{"formula": "MgIn2SnAs4", "sg": "I-42m", "case": "thallium substituting for magnesium (TlMg)", "xc": "the study of a defect (r²SCAN+rVV10, against HSE06's band edges)", "defect's formation energy in mid-gap, under the growth that favours it [eV]": 0.15}
{"formula": "Ca3Co16VO32", "sg": "P1", "xc": "r²SCAN+U", "density [g/cm³]": 4.67, "energy above competing phases [meV/atom]": 126}
{"formula": "MgHgS2", "sg": "P-4m2", "xc": "r²SCAN+rVV10", "shear modulus [GPa]": 16, "Young's modulus [GPa]": 45}
{"formula": "Cu4TiTe4", "sg": "I-42m", "case": "neutral copper-site vacancy (VCu)", "xc": "r2SCAN meta-GGA", "change of the net moment by a vacancy [μB]": 0.00}